Relaxed structures from a DFT study of Mo on Ga's site in GaP (F-43m)

They can include metastable forms and reference structures, such as a clean host or a free molecule. Learned potentials proposed many of the starting structures, and made any amorphous part.

A periodic cell (Ga107MoP108, charge -1), relaxed in HSE06:
216
Lattice="0 0 16.3558 0 16.3559 0 -16.3559 0 0" pbc="T T T"
Ga -10.913 0 0
Ga -5.442 0 0
Ga -13.634 2.72 0.016
Ga -8.178 2.725 0
Ga 0 5.442 0
Ga -10.902 5.454 0.001
Ga -5.455 5.455 -0.001
Ga -13.631 8.178 0
Ga -8.178 8.178 0.001
Ga -2.725 8.178 0
Ga -10.902 10.902 -0.001
Ga -5.454 10.902 0.001
Ga 0 10.913 0
Ga -8.178 13.631 0
Ga -2.72 13.635 0.016
P -15.006 1.347 1.349
P -1.346 15.007 1.349
P -9.542 1.362 1.362
P -4.085 1.363 1.364
P -12.261 4.096 1.363
P -6.815 4.089 1.364
P -1.363 4.085 1.364
P -14.994 6.814 1.362
P -9.539 6.817 1.364
P -4.089 6.815 1.364
P -12.267 9.541 1.364
P -6.817 9.539 1.364
P -1.362 9.542 1.362
P -14.992 12.27 1.364
P -9.541 12.267 1.364
P -4.095 12.261 1.362
P -12.27 14.992 1.364
P -6.814 14.994 1.362
Ga -13.633 0.015 2.723
Ga -8.178 0 2.725
Ga -16.339 2.72 2.722
Ga -10.905 2.727 2.726
Ga -5.446 2.721 2.721
Ga -2.721 5.446 2.721
Ga -13.629 5.451 2.726
Ga -8.177 5.451 2.725
Ga -10.905 8.179 2.725
Ga -5.451 8.177 2.725
Ga 0 8.178 2.725
Ga -13.635 10.909 2.721
Ga -8.179 10.905 2.725
Ga -2.727 10.905 2.726
Ga -10.909 13.635 2.721
Ga -5.451 13.63 2.726
Ga -0.015 13.633 2.723
Ga -2.72 16.339 2.721
P -12.26 1.364 4.096
P -6.815 1.364 4.089
P -1.364 1.364 4.085
P -14.993 4.096 4.095
P -9.54 4.09 4.09
P -4.088 4.088 4.088
P -12.266 6.816 4.09
P -6.815 6.815 4.089
P -1.364 6.815 4.089
P -14.992 9.541 4.089
P -9.541 9.541 4.089
P -4.09 9.54 4.09
P -12.268 12.268 4.088
P -6.816 12.266 4.09
P -1.363 12.26 4.096
P -14.992 14.992 4.085
P -9.541 14.992 4.089
P -4.095 14.993 4.095
Ga 0 0 5.442
Ga -2.721 2.721 5.446
Ga -5.449 5.45 5.45
Ga -10.906 10.906 5.45
Ga -13.635 13.635 5.446
Ga -10.901 0.001 5.455
Ga -5.454 -0.001 5.454
Ga -13.63 2.727 5.45
Ga -8.177 2.725 5.451
Ga -10.904 5.452 5.452
Ga 0.001 5.454 5.454
Ga -13.631 8.179 5.451
Ga -8.178 8.178 5.451
Ga -2.725 8.177 5.451
Ga -5.452 10.905 5.452
Ga -0.001 10.901 5.455
Ga -8.179 13.631 5.451
Ga -2.727 13.63 5.45
P -14.994 1.362 6.814
P -9.539 1.364 6.817
P -4.089 1.364 6.815
P -12.266 4.09 6.816
P -6.815 4.089 6.815
P -1.364 4.089 6.815
P -14.992 6.817 6.817
P -9.541 6.815 6.815
P -4.089 6.815 6.815
P -12.267 9.541 6.814
P -6.815 9.541 6.815
P -1.363 9.539 6.817
P -14.992 12.267 6.815
P -9.541 12.267 6.814
P -4.09 12.266 6.816
P -12.267 14.992 6.815
P -6.817 14.992 6.817
P -1.362 14.994 6.814
Ga -13.631 0 8.178
Ga -8.178 -0.001 8.178
Ga -2.725 0 8.178
Ga -10.905 2.725 8.179
Ga -5.451 2.725 8.177
Ga 0 2.725 8.178
Ga -13.631 5.451 8.179
Ga -8.178 5.451 8.178
Ga -2.725 5.451 8.177
Ga -10.905 8.178 8.178
Ga -5.451 8.178 8.178
Ga 0.001 8.178 8.178
Ga -13.631 10.905 8.177
Ga -8.178 10.905 8.178
Ga -2.725 10.905 8.179
Ga -10.905 13.631 8.177
Ga -5.451 13.631 8.179
Ga 0 13.631 8.178
P -12.267 1.364 9.541
P -6.817 1.364 9.539
P -1.362 1.362 9.542
P -14.992 4.089 9.541
P -9.541 4.089 9.541
P -4.089 4.089 9.54
P -12.267 6.815 9.541
P -6.815 6.815 9.541
P -1.364 6.817 9.539
P -14.992 9.539 9.539
P -9.541 9.541 9.541
P -4.089 9.541 9.541
P -12.266 12.266 9.54
P -6.815 12.267 9.541
P -1.364 12.267 9.541
P -14.993 14.994 9.542
P -9.539 14.992 9.539
P -4.089 14.992 9.541
Ga -10.902 -0.001 10.902
Ga -5.455 0.001 10.901
Ga 0 0 10.914
Ga -13.635 2.721 10.91
Ga -8.179 2.725 10.905
Ga -2.726 2.726 10.905
Ga -10.906 5.45 10.906
Ga -5.451 5.451 10.904
Ga -0.001 5.454 10.901
Ga -13.631 8.177 10.905
Ga -8.178 8.178 10.905
Ga -2.725 8.179 10.905
Ga -10.904 10.904 10.904
Ga -5.45 10.906 10.906
Ga 0.001 10.902 10.902
Ga -13.629 13.629 10.905
Ga -8.177 13.631 10.905
Ga -2.721 13.635 10.91
P -14.992 1.363 12.271
P -9.541 1.364 12.267
P -4.096 1.363 12.26
P -12.268 4.088 12.268
P -6.816 4.09 12.266
P -1.363 4.096 12.26
P -14.992 6.815 12.267
P -9.541 6.815 12.267
P -4.089 6.816 12.266
P -12.266 9.54 12.266
P -6.815 9.541 12.267
P -1.364 9.541 12.267
P -14.993 12.261 12.26
P -9.54 12.266 12.266
P -4.088 12.268 12.268
P -12.261 14.993 12.26
P -6.815 14.992 12.267
P -1.363 14.992 12.271
Ga -8.178 0 13.631
Ga -2.723 0.014 13.633
Ga -10.91 2.721 13.635
Ga -5.451 2.726 13.629
Ga -0.014 2.722 13.633
Ga -13.635 5.446 13.635
Ga -8.179 5.451 13.631
Ga -2.726 5.451 13.629
Ga -10.905 8.177 13.631
Ga -5.451 8.179 13.631
Ga 0 8.178 13.631
Ga -13.63 10.905 13.629
Ga -8.177 10.905 13.63
Ga -2.721 10.91 13.635
Ga -16.339 13.634 13.636
Ga -10.905 13.63 13.629
Ga -5.446 13.635 13.635
Ga -13.634 16.339 13.636
P -12.27 1.364 14.992
P -6.814 1.362 14.994
P -1.354 1.353 15.003
P -14.992 4.085 14.992
P -9.541 4.089 14.992
P -4.096 4.096 14.993
P -12.267 6.815 14.992
P -6.818 6.818 14.992
P -1.362 6.814 14.994
P -14.993 9.542 14.993
P -9.539 9.539 14.992
P -4.089 9.541 14.992
P -12.26 12.26 14.992
P -6.815 12.267 14.992
P -1.364 12.27 14.992
P -15.007 15.007 15.009
P -9.542 14.993 14.993
P -4.085 14.992 14.992
Ga -2.723 2.723 16.341
Ga -13.634 13.634 16.34
Mo -0.002 0.002 16.354

A periodic cell (Ga107MoP108, charge +1, net moment 2 μB), relaxed in HSE06:
216
Lattice="0 0 16.3558 0 16.3559 0 -16.3559 0 0" pbc="T T T"
Ga -10.894 0 0
Ga -5.462 0 0
Ga -8.178 2.728 0
Ga -2.745 2.745 0.025
Ga -5.454 5.454 0.003
Ga 0 5.463 0
Ga -13.628 8.178 0
Ga -8.178 8.177 0
Ga -2.728 8.178 0
Ga -10.901 10.901 0.004
Ga 0 10.894 0
Ga -13.609 13.609 0.024
Ga -8.178 13.628 0
Mo -16.35 16.349 0.007
P -14.988 1.37 1.368
P -9.539 1.363 1.363
P -4.1 1.365 1.364
P -12.266 4.09 1.366
P -6.817 4.091 1.363
P -1.365 4.1 1.364
P -14.992 6.818 1.363
P -9.541 6.815 1.363
P -4.09 6.817 1.363
P -12.266 9.539 1.363
P -6.815 9.541 1.363
P -1.363 9.538 1.363
P -14.991 12.257 1.364
P -9.539 12.266 1.363
P -4.09 12.266 1.367
P -12.257 14.991 1.364
P -6.818 14.992 1.363
P -1.37 14.988 1.368
Ga -8.178 0 2.728
Ga -2.748 0.027 2.748
Ga -10.9 2.725 2.726
Ga -5.461 2.733 2.733
Ga -0.027 2.748 2.747
Ga -13.63 5.457 2.725
Ga -8.179 5.454 2.727
Ga -2.733 5.461 2.733
Ga -10.902 8.177 2.727
Ga -5.454 8.178 2.727
Ga 0 8.178 2.728
Ga -13.623 10.896 2.733
Ga -8.177 10.902 2.727
Ga -2.725 10.899 2.726
Ga -16.331 13.608 2.748
Ga -10.896 13.623 2.733
Ga -5.457 13.63 2.726
Ga -13.609 16.331 2.747
P -12.265 1.366 4.09
P -6.817 1.363 4.09
P -1.364 1.364 4.1
P -14.989 4.09 4.09
P -9.542 4.089 4.089
P -4.091 4.091 4.091
P -12.267 6.814 4.089
P -6.816 6.816 4.089
P -1.363 6.817 4.09
P -14.993 9.539 4.09
P -9.54 9.54 4.089
P -4.089 9.542 4.089
P -12.265 12.265 4.091
P -6.815 12.267 4.089
P -1.366 12.265 4.09
P -14.991 14.991 4.099
P -9.539 14.992 4.09
P -4.09 14.989 4.09
Ga -5.455 0.004 5.455
Ga 0 0 5.463
Ga -13.63 2.725 5.457
Ga -8.179 2.727 5.454
Ga -2.733 2.733 5.46
Ga -10.903 5.453 5.453
Ga -5.455 5.454 5.455
Ga -0.004 5.454 5.455
Ga -13.628 8.177 5.454
Ga -8.178 8.178 5.453
Ga -2.727 8.179 5.454
Ga -16.352 10.901 5.455
Ga -10.902 10.902 5.454
Ga -5.453 10.903 5.453
Ga -13.623 13.623 5.46
Ga -8.177 13.628 5.454
Ga -2.725 13.63 5.457
Ga -10.901 16.352 5.455
P -14.992 1.363 6.817
P -9.541 1.363 6.815
P -4.091 1.363 6.817
P -12.267 4.089 6.814
P -6.816 4.089 6.816
P -1.363 4.09 6.817
P -14.992 6.815 6.814
P -9.541 6.815 6.815
P -4.089 6.816 6.816
P -12.266 9.54 6.815
P -6.815 9.541 6.815
P -1.363 9.541 6.815
P -14.993 12.265 6.817
P -9.54 12.266 6.815
P -4.089 12.267 6.814
P -12.266 14.992 6.817
P -6.815 14.992 6.815
P -1.363 14.992 6.817
Ga -13.628 0 8.178
Ga -8.177 0.001 8.178
Ga -2.728 0 8.178
Ga -10.902 2.727 8.177
Ga -5.454 2.727 8.179
Ga 0 2.728 8.178
Ga -13.629 5.454 8.177
Ga -8.178 5.453 8.178
Ga -2.727 5.454 8.179
Ga -10.903 8.178 8.178
Ga -5.453 8.178 8.178
Ga 0 8.177 8.178
Ga -13.628 10.902 8.179
Ga -8.178 10.903 8.178
Ga -2.727 10.902 8.177
Ga -10.902 13.628 8.179
Ga -5.454 13.629 8.177
Ga 0 13.627 8.178
P -12.265 1.363 9.539
P -6.814 1.363 9.542
P -1.364 1.364 9.539
P -14.993 4.09 9.539
P -9.54 4.089 9.54
P -4.089 4.089 9.542
P -12.266 6.816 9.54
P -6.815 6.815 9.541
P -1.363 6.814 9.542
P -14.992 9.541 9.541
P -9.541 9.541 9.541
P -4.089 9.54 9.54
P -12.267 12.267 9.542
P -6.816 12.266 9.541
P -1.363 12.265 9.539
P -14.993 14.993 9.539
P -9.541 14.992 9.541
P -4.09 14.993 9.539
Ga -10.901 0.004 10.901
Ga 0 0 10.893
Ga -13.623 2.733 10.895
Ga -8.177 2.727 10.902
Ga -2.726 2.726 10.9
Ga -16.353 5.454 10.902
Ga -10.901 5.454 10.901
Ga -5.453 5.453 10.903
Ga -13.629 8.179 10.902
Ga -8.178 8.178 10.903
Ga -2.727 8.177 10.902
Ga -10.903 10.903 10.903
Ga -5.454 10.902 10.902
Ga -0.004 10.901 10.901
Ga -13.631 13.631 10.899
Ga -8.178 13.629 10.902
Ga -2.733 13.624 10.895
Ga -5.454 16.353 10.902
P -14.992 1.365 12.256
P -9.539 1.363 12.265
P -4.089 1.366 12.267
P -12.265 4.091 12.265
P -6.814 4.089 12.267
P -1.366 4.089 12.267
P -14.993 6.817 12.265
P -9.54 6.816 12.266
P -4.089 6.814 12.267
P -12.267 9.542 12.267
P -6.816 9.54 12.267
P -1.363 9.539 12.265
P -14.989 12.266 12.266
P -9.542 12.267 12.267
P -4.091 12.266 12.265
P -12.266 14.99 12.266
P -6.817 14.993 12.265
P -1.365 14.992 12.256
Ga -13.609 0.027 13.608
Ga -8.178 0 13.628
Ga -16.331 2.745 13.611
Ga -10.896 2.733 13.623
Ga -5.456 2.726 13.63
Ga -13.623 5.461 13.623
Ga -8.177 5.454 13.628
Ga -2.726 5.456 13.63
Ga -10.902 8.179 13.628
Ga -5.454 8.177 13.628
Ga 0 8.178 13.628
Ga -13.63 10.9 13.63
Ga -8.179 10.902 13.629
Ga -2.733 10.896 13.623
Ga -10.899 13.631 13.63
Ga -5.46 13.624 13.623
Ga -0.027 13.609 13.608
Ga -2.745 16.331 13.611
P -12.256 1.364 14.991
P -6.817 1.364 14.992
P -1.361 1.361 14.995
P -14.992 4.1 14.991
P -9.539 4.09 14.992
P -4.089 4.089 14.99
P -12.265 6.817 14.992
P -6.814 6.814 14.993
P -1.364 6.818 14.992
P -14.992 9.539 14.992
P -9.541 9.541 14.993
P -4.09 9.539 14.993
P -12.265 12.266 14.99
P -6.817 12.266 14.993
P -1.364 12.256 14.992
P -14.988 14.988 14.986
P -9.538 14.992 14.992
P -4.1 14.992 14.991
Ga -13.609 2.748 16.329
Ga -2.748 13.609 16.329
Ga -10.901 5.455 16.352
Ga -5.455 10.901 16.352

A periodic cell (Ga107MoP108, net moment 1 μB), relaxed in HSE06:
216
Lattice="0 0 16.3558 0 16.3559 0 -16.3559 0 0" pbc="T T T"
Ga -10.904 0 0
Ga -5.452 0 0
Ga -13.623 2.737 0.001
Ga -8.178 2.727 0
Ga -2.732 2.737 -0.001
Ga -10.901 5.457 -0.002
Ga -5.455 5.456 0.001
Ga 0 5.453 0
Ga -13.629 8.178 0
Ga -8.178 8.178 0
Ga -2.727 8.178 0
Ga -10.9 10.899 0.001
Ga -5.455 10.9 -0.002
Ga 0 10.903 0
Ga -13.622 13.618 -0.002
Ga -8.178 13.629 0
Ga -2.733 13.619 0.001
Mo -16.354 16.352 0.002
P -14.998 1.364 1.359
P -9.541 1.363 1.362
P -4.091 1.367 1.361
P -12.262 4.098 1.365
P -6.816 4.09 1.363
P -1.365 4.094 1.365
P -14.993 6.817 1.363
P -9.539 6.816 1.364
P -4.09 6.817 1.364
P -12.266 9.54 1.364
P -6.817 9.54 1.364
P -1.363 9.54 1.363
P -14.991 12.263 1.365
P -9.54 12.266 1.363
P -4.094 12.258 1.364
P -12.265 14.99 1.361
P -6.815 14.993 1.362
P -1.36 14.992 1.362
Ga -8.178 0 2.726
Ga -2.73 0.014 2.731
Ga -10.905 2.727 2.724
Ga -5.453 2.727 2.726
Ga 0.001 2.737 2.733
Ga -13.629 5.458 2.727
Ga -8.178 5.451 2.726
Ga -2.727 5.454 2.727
Ga -10.903 8.179 2.727
Ga -5.453 8.177 2.727
Ga 0 8.178 2.727
Ga -13.629 10.903 2.727
Ga -8.178 10.905 2.727
Ga -2.727 10.899 2.727
Ga -10.903 13.629 2.726
Ga -5.452 13.629 2.724
Ga -0.002 13.618 2.735
Ga -13.626 16.344 2.73
P -12.27 1.364 4.086
P -6.815 1.363 4.089
P -1.361 1.367 4.091
P -14.991 4.098 4.094
P -9.542 4.088 4.089
P -4.089 4.089 4.089
P -12.265 6.817 4.091
P -6.816 6.814 4.09
P -1.364 6.817 4.09
P -14.992 9.54 4.09
P -9.54 9.542 4.09
P -4.091 9.54 4.091
P -12.267 12.267 4.089
P -6.814 12.268 4.089
P -1.365 12.257 4.094
P -14.995 14.989 4.091
P -9.541 14.993 4.089
P -4.087 14.992 4.087
Ga -10.905 -0.001 5.451
Ga -5.451 0.001 5.451
Ga 0 0 5.452
Ga -13.632 2.727 5.451
Ga -8.178 2.726 5.452
Ga -2.726 2.727 5.453
Ga -10.904 5.452 5.452
Ga -5.452 5.451 5.452
Ga -0.002 5.457 5.455
Ga -13.629 8.179 5.453
Ga -8.178 8.178 5.452
Ga -2.727 8.178 5.454
Ga -10.904 10.905 5.452
Ga -5.453 10.905 5.452
Ga 0.002 10.899 5.456
Ga -13.63 13.629 5.453
Ga -8.178 13.631 5.452
Ga -2.724 13.629 5.452
P -14.993 1.363 6.815
P -9.542 1.362 6.814
P -4.089 1.363 6.815
P -12.267 4.088 6.814
P -6.815 4.088 6.815
P -1.363 4.09 6.815
P -14.992 6.816 6.816
P -9.541 6.815 6.815
P -4.09 6.814 6.816
P -12.266 9.542 6.816
P -6.815 9.541 6.815
P -1.364 9.539 6.817
P -14.993 12.266 6.816
P -9.541 12.268 6.815
P -4.089 12.268 6.814
P -12.267 14.993 6.815
P -6.814 14.993 6.814
P -1.363 14.993 6.815
Ga -13.63 0 8.178
Ga -8.178 0 8.178
Ga -2.726 0 8.178
Ga -10.904 2.726 8.178
Ga -5.452 2.726 8.178
Ga 0 2.727 8.178
Ga -13.629 5.452 8.177
Ga -8.178 5.452 8.178
Ga -2.727 5.452 8.179
Ga -10.904 8.178 8.178
Ga -5.452 8.178 8.178
Ga 0 8.178 8.178
Ga -13.629 10.905 8.178
Ga -8.178 10.904 8.178
Ga -2.727 10.904 8.177
Ga -10.904 13.631 8.178
Ga -5.452 13.631 8.178
Ga 0 13.629 8.178
P -12.267 1.363 9.541
P -6.814 1.362 9.542
P -1.363 1.363 9.541
P -14.993 4.09 9.54
P -9.541 4.088 9.54
P -4.089 4.088 9.541
P -12.266 6.814 9.54
P -6.815 6.815 9.541
P -1.364 6.816 9.539
P -14.992 9.54 9.539
P -9.541 9.541 9.541
P -4.09 9.542 9.54
P -12.267 12.268 9.541
P -6.815 12.268 9.541
P -1.363 12.266 9.54
P -14.993 14.993 9.541
P -9.542 14.993 9.542
P -4.089 14.993 9.541
Ga -10.905 0.001 10.905
Ga -5.451 -0.001 10.905
Ga 0 0 10.904
Ga -13.63 2.727 10.903
Ga -8.178 2.726 10.904
Ga -2.724 2.727 10.904
Ga -10.904 5.451 10.904
Ga -5.452 5.452 10.904
Ga 0.001 5.456 10.901
Ga -13.629 8.177 10.902
Ga -8.178 8.178 10.903
Ga -2.727 8.178 10.902
Ga -10.904 10.905 10.903
Ga -5.452 10.905 10.904
Ga -0.002 10.9 10.901
Ga -13.632 13.629 10.904
Ga -8.178 13.631 10.904
Ga -2.726 13.63 10.903
P -14.995 1.367 12.265
P -9.541 1.363 12.267
P -4.087 1.364 12.269
P -12.267 4.089 12.266
P -6.814 4.088 12.267
P -1.365 4.097 12.262
P -14.992 6.817 12.265
P -9.54 6.814 12.266
P -4.091 6.817 12.265
P -12.265 9.54 12.265
P -6.816 9.542 12.266
P -1.364 9.54 12.265
P -14.991 12.258 12.262
P -9.542 12.268 12.267
P -4.089 12.267 12.267
P -12.269 14.992 12.269
P -6.815 14.993 12.267
P -1.361 14.99 12.265
Ga -13.626 0.014 13.625
Ga -8.178 0 13.63
Ga -10.903 2.727 13.63
Ga -5.451 2.727 13.632
Ga -0.001 2.737 13.623
Ga -13.629 5.454 13.629
Ga -8.177 5.452 13.629
Ga -2.727 5.457 13.629
Ga -10.902 8.178 13.629
Ga -5.454 8.178 13.629
Ga 0 8.178 13.629
Ga -13.629 10.899 13.629
Ga -8.178 10.905 13.629
Ga -2.727 10.903 13.629
Ga -10.904 13.629 13.632
Ga -5.452 13.63 13.63
Ga 0.001 13.619 13.623
Ga -2.73 16.344 13.626
P -12.265 1.367 14.995
P -6.815 1.363 14.993
P -1.358 1.363 14.998
P -14.991 4.094 14.991
P -9.541 4.09 14.992
P -4.093 4.097 14.991
P -12.266 6.817 14.992
P -6.817 6.816 14.992
P -1.363 6.816 14.993
P -14.993 9.54 14.993
P -9.539 9.539 14.992
P -4.09 9.54 14.992
P -12.262 12.257 14.991
P -6.815 12.266 14.992
P -1.365 12.263 14.991
P -14.994 14.992 14.996
P -9.541 14.993 14.993
P -4.091 14.99 14.995

A periodic cell (Ga107MoP108, charge -1), relaxed in HSE06:
216
Lattice="0 0 16.3558 0 16.3559 0 -16.3559 0 0" pbc="T T T"
Ga -10.913 0 0
Ga -5.442 0 0
Mo -0.001 0.002 -0.002
Ga -13.634 2.72 0.016
Ga -8.178 2.725 0
Ga 0 5.442 0
Ga -10.902 5.454 0.001
Ga -5.455 5.455 -0.001
Ga -13.631 8.178 0
Ga -8.178 8.178 0.001
Ga -2.725 8.178 0
Ga -10.902 10.902 -0.001
Ga -5.454 10.902 0.001
Ga 0 10.913 0
Ga -8.178 13.631 0
Ga -2.72 13.635 0.016
P -15.007 1.347 1.349
P -1.346 15.007 1.349
P -9.542 1.363 1.362
P -4.085 1.364 1.364
P -12.261 4.096 1.362
P -6.815 4.089 1.364
P -1.363 4.085 1.364
P -14.994 6.814 1.362
P -9.539 6.817 1.364
P -4.089 6.815 1.364
P -12.267 9.541 1.363
P -6.817 9.539 1.364
P -1.363 9.542 1.362
P -14.992 12.27 1.364
P -9.541 12.267 1.363
P -4.096 12.261 1.363
P -12.27 14.992 1.364
P -6.814 14.994 1.362
Ga -13.633 0.016 2.722
Ga -8.178 0 2.725
Ga -16.34 2.72 2.721
Ga -10.906 2.727 2.726
Ga -5.446 2.721 2.721
Ga -2.721 5.446 2.721
Ga -13.63 5.451 2.726
Ga -8.177 5.451 2.725
Ga -10.905 8.179 2.725
Ga -5.451 8.177 2.725
Ga 0 8.178 2.725
Ga -13.635 10.91 2.721
Ga -8.179 10.905 2.725
Ga -2.727 10.906 2.726
Ga -10.909 13.635 2.721
Ga -5.451 13.63 2.726
Ga -0.016 13.633 2.723
Ga -2.72 16.339 2.721
P -12.26 1.364 4.096
P -6.815 1.364 4.089
P -1.364 1.364 4.086
P -14.993 4.096 4.095
P -9.54 4.09 4.089
P -4.088 4.088 4.088
P -12.266 6.816 4.089
P -6.815 6.815 4.089
P -1.364 6.815 4.089
P -14.993 9.541 4.089
P -9.541 9.542 4.089
P -4.09 9.54 4.089
P -12.268 12.268 4.088
P -6.816 12.267 4.089
P -1.364 12.26 4.096
P -14.992 14.992 4.086
P -9.541 14.993 4.089
P -4.096 14.993 4.095
Ga 0 0 5.443
Ga -2.721 2.721 5.446
Ga -5.45 5.45 5.45
Ga -10.906 10.907 5.449
Ga -13.635 13.635 5.446
Ga -10.902 0.001 5.454
Ga -5.454 -0.001 5.454
Ga -13.63 2.727 5.45
Ga -8.177 2.725 5.451
Ga -10.905 5.452 5.451
Ga 0.001 5.454 5.454
Ga -13.631 8.179 5.451
Ga -8.178 8.178 5.451
Ga -2.725 8.177 5.451
Ga -5.452 10.905 5.451
Ga -0.001 10.902 5.454
Ga -8.179 13.631 5.451
Ga -2.727 13.63 5.45
P -14.994 1.363 6.813
P -9.539 1.364 6.817
P -4.089 1.364 6.815
P -12.266 4.09 6.816
P -6.815 4.089 6.815
P -1.364 4.089 6.815
P -14.992 6.817 6.817
P -9.541 6.815 6.815
P -4.089 6.815 6.815
P -12.267 9.542 6.814
P -6.815 9.541 6.815
P -1.364 9.539 6.817
P -14.993 12.267 6.815
P -9.541 12.267 6.814
P -4.09 12.266 6.816
P -12.267 14.993 6.815
P -6.817 14.992 6.817
P -1.363 14.994 6.813
Ga -13.631 0 8.178
Ga -8.178 0 8.178
Ga -2.725 0 8.178
Ga -10.905 2.725 8.178
Ga -5.451 2.725 8.177
Ga 0 2.725 8.178
Ga -13.631 5.451 8.179
Ga -8.178 5.451 8.178
Ga -2.725 5.451 8.177
Ga -10.905 8.178 8.178
Ga -5.451 8.178 8.178
Ga 0.001 8.178 8.178
Ga -13.631 10.905 8.177
Ga -8.178 10.905 8.178
Ga -2.725 10.905 8.178
Ga -10.905 13.631 8.177
Ga -5.451 13.631 8.179
Ga 0 13.631 8.178
P -12.267 1.364 9.541
P -6.817 1.364 9.538
P -1.362 1.362 9.542
P -14.992 4.089 9.541
P -9.541 4.089 9.541
P -4.089 4.09 9.54
P -12.267 6.815 9.541
P -6.815 6.815 9.541
P -1.364 6.817 9.539
P -14.992 9.539 9.539
P -9.541 9.541 9.541
P -4.089 9.541 9.541
P -12.266 12.267 9.54
P -6.815 12.267 9.541
P -1.364 12.267 9.541
P -14.994 14.994 9.542
P -9.539 14.992 9.539
P -4.089 14.992 9.541
Ga -10.902 -0.001 10.902
Ga -5.455 0.001 10.901
Ga 0 0 10.914
Ga -13.635 2.721 10.91
Ga -8.179 2.725 10.905
Ga -2.726 2.726 10.905
Ga -10.906 5.45 10.906
Ga -5.451 5.451 10.904
Ga -0.001 5.455 10.901
Ga -13.631 8.177 10.905
Ga -8.178 8.178 10.904
Ga -2.725 8.179 10.905
Ga -10.904 10.905 10.904
Ga -5.45 10.906 10.906
Ga 0.001 10.902 10.902
Ga -13.63 13.63 10.905
Ga -8.177 13.631 10.905
Ga -2.721 13.635 10.91
P -14.992 1.364 12.271
P -9.541 1.364 12.267
P -4.096 1.363 12.26
P -12.268 4.088 12.268
P -6.816 4.09 12.266
P -1.363 4.096 12.26
P -14.992 6.815 12.267
P -9.541 6.815 12.266
P -4.089 6.816 12.266
P -12.266 9.54 12.266
P -6.815 9.541 12.266
P -1.364 9.541 12.267
P -14.993 12.261 12.26
P -9.54 12.266 12.266
P -4.088 12.268 12.268
P -12.261 14.993 12.26
P -6.815 14.992 12.267
P -1.363 14.992 12.271
Ga -8.178 0 13.631
Ga -2.723 0.015 13.633
Ga -10.91 2.721 13.635
Ga -5.45 2.726 13.63
Ga -0.015 2.723 13.633
Ga -13.635 5.446 13.635
Ga -8.179 5.451 13.631
Ga -2.726 5.45 13.63
Ga -10.905 8.178 13.631
Ga -5.451 8.179 13.631
Ga 0 8.178 13.631
Ga -13.63 10.906 13.629
Ga -8.177 10.905 13.63
Ga -2.721 10.91 13.635
Ga -16.34 13.634 13.636
Ga -10.906 13.63 13.629
Ga -5.446 13.635 13.635
Ga -13.634 16.34 13.636
P -12.27 1.364 14.992
P -6.814 1.362 14.994
P -1.353 1.353 15.003
P -14.992 4.085 14.992
P -9.541 4.089 14.992
P -4.096 4.096 14.993
P -12.267 6.815 14.992
P -6.817 6.817 14.992
P -1.362 6.814 14.994
P -14.994 9.542 14.993
P -9.539 9.539 14.992
P -4.089 9.541 14.992
P -12.26 12.26 14.992
P -6.815 12.267 14.992
P -1.364 12.27 14.992
P -15.007 15.007 15.009
P -9.542 14.994 14.993
P -4.085 14.992 14.992
Ga -2.723 2.723 16.341
Ga -13.634 13.634 16.34
